polar orthorhombic (Pca21) Hf0.5Zr0.5O2 with Ga on 6.25% of the cation sites and compensating vacancies on 1.56% of the O sites, clamped to the polar phase's (111) plane at 0% biaxial strain, in its own lowest orientation, one quasi-random Hf15Zr15Ga2O63 cell / r²SCAN+rVV10 (remark: not checked against measurements) / relative energy (polar Pca2_1 film = 0): 0.0 meV per formula unit
second transition state in the aqueous cleavage of the Si-Si bond of SiH(OH)-SiH2 in the ring SiH(OH)(SiH2)3 (a cluster model of amorphous silicon) by F⁻, 3 further explicit waters, etchant at 1 mol/L, associative path; at this point: Si-Si breaks / ωB97M-V/SMD//B3LYP-D4 / WBI of the Si–Si bond to the leaving group: 0.60 / IAO atomic charge at the Si centre: 1.03 e / leaving Si atom charge (IAO): -0.11 e
antipolar orthorhombic (Pbca) ZrO2 doped with 3.12 cat.% Mg, charge-compensated by oxygen vacancies on 1.56% of the O sites, Zr31MgO63 SQS supercell, one configuration, matched to the polar phase's (111) plane at +3% biaxial strain, own lowest-energy orientation / GGA-PBEsol (remark: not checked against measurements; the polar phase is strongly distorted) / relative energy (polar Pca2_1 film = 0): 12.4 meV per formula unit
gas-phase ion-pair formation e⁻ + BMe(OMe)2 → B(OMe)2⁺ + CH3⁻ + e⁻ / B2GP-PLYP-D3(BJ)//ωB97X-D3(BJ) (remark: not checked against measurements) / thermochemical onset at 0 K: 10.38 eV
isolated system of one neutral sulfur atom and one neutral calcium atom, lowest electronic state identified / scalar-relativistic r²SCAN / E(HOMO) at a distance of 0.15 Å: -5.25 eV / E(HOMO) at a distance of 0.2 Å: -4.81 eV / E(HOMO) at a distance of 0.25 Å: -4.06 eV / E(HOMO) at a distance of 0.3 Å: -3.08 eV / E(HOMO) at a distance of 0.35 Å: -2.07 eV / E(HOMO) at a distance of 0.4 Å: -2.18 eV
gas-phase reaction GaMe2(OPh) → GaMe2 + OPh / a collision-limit estimate on ωB97M-V//PBE0-D3(BJ) (remark: not checked against measurements) / upper-limit estimate of log10(k∞ / s⁻¹) at T = 200 °C: -18.5 / upper-limit estimate of log10(k∞ / s⁻¹) at T = 300 °C: -11.9 / upper-limit estimate of log10(k∞ / s⁻¹) at T = 400 °C: -7.3
Al/Ni-terminated NiAl(110) with adsorbed CH3 / rev-vdW-DF2 / ΔE_ZPE upon adsorption: 0.11 eV / net charge of the adsorbed species by Bader analysis: -0.57 e / adsorption-induced work function shift Δφ for a surface area of 0.94 nm² per adsorbate: -0.37 eV / highest unscaled harmonic adsorbate frequency ω_max: 2883 cm-1
interstitial H in amorphous InGaZnO4 of low density (5.53 g/cm³), 168-atom sample no. 4, Fermi level at the conduction band minimum, against ½H2 / r2SCAN meta-GGA (remark: a learned potential made the glass; not checked against measurements; corrected for the glass's own relaxation) / ΔEf of the most stable configuration among the sites, q = +1: -1.26 eV
an isolated pair of neutral H and Mg atoms, lowest electronic state found, relative to the separate atoms / scalar-relativistic Hartree-Fock (remark: not checked against measurements) / two-body interaction energy at 1.2 Å separation: 1.332 eV / two-body interaction energy at 1.3 Å separation: 0.243 eV / two-body interaction energy at 1.4 Å separation: -0.453 eV
aqueous [Zr(CHO2)(OH)3(H2O)2], octahedral, singlet, ligand bound by 1 carboxyl O; ligand, in any protonation state: formate / ωB97M-V/SMD//B3LYP-D4 with 12 explicit outer waters / total charge on the outer waters from IAO population analysis: 0.05 e
ScAl7N8 [Cm], Ti on Sc's site, an ordered alloy, in the growth that favours it most, with chemical potentials relative to the elements of -1.01 eV for Ti and -1.41 eV for Sc / r²SCAN with HSE06 band edges (remark: the host itself is unstable; the chemical potentials are unsure; not checked against measurements) / defect formation energy ΔHD,q (q = +1, EF = EV): -3.25 eV / defect formation energy ΔHD,q (q = 0, EF = EV): 0.90 eV / defect formation energy ΔHD,q (q = -1, EF = EV): 6.08 eV / defect formation energy ΔHD,q (q = -2, EF = EV): 12.03 eV / formation energy ΔEf with the Fermi level at the center of the bandgap: -0.57 eV
elementary step AlHI2* + * → AlHI* + I* on Cu(111) / harmonic transition-state theory on rev-vdW-DF2 (remark: this method missed its lab check on barriers; an adsorbate has partly split) / log10 of the reverse rate constant in s⁻¹ at 300 °C, per site at unit coverages: 11.9
hydroxylated monoclinic HfO2(-111), with 2.3 terminal OH and 2.3 bridging OH per nm², C atom (in C6H15HfN2; bonded to H, N, C and Hf) of the adsorbed product of the step O-Hf(NEtMe)3* → O-Hf(NEtMe)(NMeCHMe)* + HNEtMe (earlier: Hf(NEtMe)4 binds at O-H and loses NEtMe as HNEtMe), coverage 0.76 per nm² / r²SCAN ΔSCF on r²SCAN+rVV10 geometries (remark: its lab check passed, but had no case like this; the product may have lower forms) / C 1s BE (vs. E_vac of the adsorbate-free surface, one-point calibration to experiment): 288.68 eV
interstitial O in amorphous In-Ga oxide (In:Ga = 1:5), at a site where it rests at charge 0 as a peroxide ion, with O bonded to Ga at 1.99 Å, Ga at 2.07 Å, and O bonded to Ga at 1.88 Å, Ga at 2.34 Å / r2SCAN meta-GGA (remark: a learned potential made the glass; not checked against measurements, and a related check on crystals missed; a single hole may be bound too weakly; one site in one model; a lower form of another sort isn't counted) / U_eff: -0.15 eV
clean TiN (100) facet, reaction HfCl4 → HfCl3* + Cl* at a full inhibitor layer of ethanol (bound by EtOH → C2H5O* + ½ H2; 6.7 per nm²), less one molecule per cell,, cell footprint 1.78 nm² / r²SCAN+rVV10 (remark: not checked against measurements; the top may be a constrained point on the way into the layer) / transition-state energy relative to the separated reactants: -0.38 eV / inhibitor-induced shift in transition-state energy (inhibited minus uninhibited surface, each at its best site): 1.66 eV
amorphous Si2N2O, reaction Si-N + H2O → Si-OH + H-N of one molecule with one Si-N bond, at one 1.75 Å bond picked as typical, with the attacked Si bonded to 1 O and 3 N, and the leaving N to 3 Si at angles of 87° and 134° to the bond / PBE0-D3(BJ) on r²SCAN+rVV10 geometries (remark: barely checked against measurements; a learned potential made the glass; other bonds change too; probably about 0.2 eV too low, to judge by coupled cluster on molecules; includes the molecule's move from another atom, where it may react more easily; the attacked bond doesn't fully break) / Ea (from the molecule's lowest state next to the bond): 2.42 eV
one Li atom on free-standing monolayer 1T-HfS2 with one S vacancy in the upper face, where it lands from above / r²SCAN+rVV10 (remark: the spin state depends on the k-mesh) / m_Hirshfeld(Li): 0.00 μ_B / total spin magnetic moment: 1 μ_B
zinc-blende CdS, sulfur-site germanium (GeS) / DD-RSH-CAM / dNN(Ge–S) at q = +4: 2.35 Å / distance of the Ge atom from the lattice site, charge +4: 2.21 Å / dNN(Ge–S) at q = +2: 2.38 Å / distance of the Ge atom from the lattice site, charge +2: 1.70 Å / dNN(Ge–Cd) at q = 0: 2.59 Å / distance of the Ge atom from the lattice site, charge 0: 0.08 Å
fragmentation of gaseous CoF2(OH)⁺ to CoF(OH)⁺ and a neutral F atom / ωB97M-V//ωB97X-D3(BJ) (remark: not checked against measurements; a ground state's spin is unsure) / 0 K dissociation energy: 1.70 eV
amorphous form of Ga2O3, Ga atom (with a share of the trapped electrons; neighbours O at 1.81, 1.93 and 1.95 Å; nearest metal Ga at 2.42 Å; 1.34 Å from the defect) at an O vacancy (charge 0; the missing O was bonded to 3 Ga; nearest metals Ga at 1.3 Å, Ga at 1.8 Å, Ga at 1.9 Å, Ga at 3.2 Å and Ga at 3.4 Å) / LAK ΔSCF on r²SCAN geometries (remark: not checked against measurements; a learned potential made the glass; includes a lasting rearrangement of the glass) / core-electron binding energy shift ΔCEBE of Ga 2p from the Ga mean in the defect-free film: -0.47 eV
EtCpH* on Ir(111), EtCpH: 1-ethylcyclopentadiene / detailed balance with unit sticking on rev-vdW-DF2 (remark: this method missed its lab check on binding energies) / log10 of the desorption rate constant in s⁻¹ at 200 °C: -7.5 / log10 of the desorption rate constant in s⁻¹ at 300 °C: -2.8 / log10 of the desorption rate constant in s⁻¹ at 400 °C: 0.4
4H-SiC (P63mc) doped with indium to 1.3×10²¹ cm⁻³ (2.78% of the silicon sites), uncharged dopants in a regular array, each on a hexagonal site next to 4 carbon atoms, r2SCAN lattice as before doping, 3m symmetry at the dopant, SOC ignored / TASK on r²SCAN geometries (remark: not checked against measurements; another form is close in energy, and other methods may prefer it; its carriers are neither clearly free nor bound) / shift due to doping of the lowest-lying minority-spin state of the split conduction band minimum (CBM): 0.063 eV / spectral weight of the lowest level of the split conduction band edge (minority spin): 86 % / ΔE_CBM (doped − undoped, 2nd-lowest sublevel, minority spin): 0.343 eV / host CBM character of the second-lowest CBM-derived minority-spin level: 10 %
FeSi-type RuSi [P213, No. 198], zinc interstitial (Zn_i) / DD-RSH-CAM (remark: a lower state may be missing; a further charge may be stable; a charge may not be stable; this method missed its lab check) / most positive stable charge: 2 e
pristine monoclinic ZrO2(-111), reaction Zr(acac)2* + Hacac(g) → Zr(acac)3* + H* (on O) at a top Zr atom (originally bonded to 6 O), simulation cell with a 1.33 nm² cross-section parallel to the surface / ωB97M-V//r²SCAN+rVV10 (remark: not checked against measurements; a state may be metastable; crowded by its periodic images; the last uptake includes an O atom's return to its site) / ligand uptake energy (negative = exothermic): -0.46 eV
free-standing h-BN monolayer with an Ag adatom / rev-vdW-DF2 (remark: not checked against measurements) / E_form (neutral, fcc Ag reference): 2.57 eV
gas-phase dissociative ionization e⁻ + SiCpCl2 → SiCl2 + Cp⁺ + 2 e⁻ / B2GP-PLYP-D3(BJ)//ωB97X-D3(BJ) (remark: not checked against measurements) / thermochemical onset at 0 K: 9.56 eV
surface step MoOCl4* + SiH3* → MoOCl3* + SiH3Cl* on the silicon-terminated (110) face of Mo5Si3 / harmonic transition-state theory on r²SCAN+rVV10//rev-vdW-DF2 (remark: the same calculation in rev-vdW-DF2 missed its lab check on barriers; further bonds break past the saddle) / log10 of the forward reaction rate per site in s⁻¹ at unit coverages and 200 °C: -4.6 / log10 of the forward reaction rate per site in s⁻¹ at unit coverages and 300 °C: -1.4 / log10 of the forward reaction rate per site in s⁻¹ at unit coverages and 400 °C: 0.8
amorphous In-Zn mixed oxide with a molar In-to-Zn ratio of 1:1, Zn atom (bonded to 4 O; 3.54 Å from the defect) at an O vacancy holding one H (charge +1; as H on metal; the missing O was bonded to 2 In and 1 Zn; nearest metals In at 2.0 Å, Zn at 2.1 Å, In at 2.2 Å, In at 3.1 Å and Zn at 3.7 Å) / r2SCAN meta-GGA (remark: such values missed their lab check; a learned potential made the glass) / ⁶⁷Zn NQCC (C_Q): 18.4 MHz / electric-field-gradient (EFG) asymmetry η: 0.23
O-vacancy defect near the interface of an amorphous SiO2 film on amorphous InGaZnO4, at a depth of 4.1 Å in amorphous SiO2 from interface 1, 2-fold coordinated by Si / TASK (remark: one site in one model; shallow levels aren't counted) / q(EF = E_VBM), a-InGaZnO4: 2 e / q at EF = E_CBM of amorphous InGaZnO4: 0.00 e
initially clean α-Al2O3(0001) after 1:2 replacement of oxygen by fluorine (7.3 O nm⁻² replaced), simulation cell with a 1.37 nm² cross-section parallel to the surface / rev-vdW-DF2//r²SCAN+rVV10 (remark: a rebuilt layer, which a real surface needn't reach) / ΔV_vac relative to the unmodified surface, referenced to the bulk-like potential in the slab interior: 2.56 eV
SiH3SiH2(ads) → SiH3(ads) + SiH2(ads) on mixed-terminated (Co/Si) CoSi2(110) / harmonic transition-state theory on rev-vdW-DF2 (remark: this method missed its lab check on barriers; the barrier may be far too high, as the path may not begin at the reactant's lowest pose; an earlier saddle may be higher) / log10 of the reverse rate constant in s⁻¹ at 300 °C, per site at unit coverages: 7.7
electron-attachment-induced fragmentation of vapor-phase ZrCl3(O2CH) into ZrCl2(O2CH)⁻ and neutral Cl / ωB97M-V//ωB97X-D3(BJ) (remark: not checked against measurements; a ground state's spin is unsure; spin-contaminated) / thermochemical onset at 0 K: 3.55 eV